Calculated properties

With DD-PBE0 on HSE06 geometries, we obtain for a Ru-on-Al substitution in wurtzite AlN in P63mc, #186 (charge -1, spin 1, about C3v symmetry, nucleus: Ru with 4 N at 2.11 to 2.13 Å, part of the defect and with the most spin) (remark: not checked against measurements; the ground state is unsure) an e²Qq/h for ¹⁰¹Ru of 187 MHz.

With HSE, we obtain for interstitial Ru in wurtzite GaN in P63mc (charge +1, spin 1/2, about Cs symmetry, nucleus: Ru with 6 N at 2.21 to 2.50 Å and 6 Ga at 2.28 to 2.69 Å, part of the defect and with the most spin) (remark: not checked against measurements; this charge is never the stable one) an e²Qq/h for ¹⁰¹Ru of -102 MHz and an electric field gradient asymmetry parameter of 0.23.

Calculations on a Ru-on-Ti substitution in tetragonal SrTiO3 in I4/mcm, #140 (charge 0, spin 1, about C1 symmetry, nucleus: Ru with 6 O at 1.90 to 2.01 Å, part of the defect and with the most spin) with HSE (remark: not checked against measurements; some of the distortion may be the host's own) yield an e²Qq/h for ¹⁰¹Ru of 119 MHz and an electric field gradient asymmetry parameter of 0.03.